1. free-standing (010) slab of monoclinic (P21/c) ZrO2 with 6 cation layers, 2 HCl adsorbed on each surface per 27 Å² cell: HSE06 on r²SCAN+rVV10 geometries (remark: not checked against measurements; sensitive to the arrangement of H; the k-mesh can miss a band edge) electron affinity (from the bulk band edge, mean of both faces) 4.04 eV
2. free-standing (100) slab of monoclinic (P21/c) Hf0.5Zr0.5O2 with 6 cation layers, alternating Hf and Zr planes, 1 NH3 adsorbed per 27 Å² cell on each surface: r²SCAN+rVV10 (remark: not checked against measurements; sensitive to the arrangement of H; the k-mesh can miss a band edge) electron affinity (from the bulk band edge, mean of both faces) 1.56 eV
3. free-standing (100) slab of monoclinic (P21/c) HfO2 with 6 cation layers, 3 H2O adsorbed on each surface per 27 Å² cell: HSE06 on r²SCAN+rVV10 geometries (remark: not checked against measurements; some molecules are loosely bound and turn easily; sensitive to the arrangement of H; the k-mesh can miss a band edge) electron affinity (from the bulk band edge, face with the higher vacuum level) 2.87 eV, electron affinity (from the bulk band edge, face with the lower vacuum level) 1.63 eV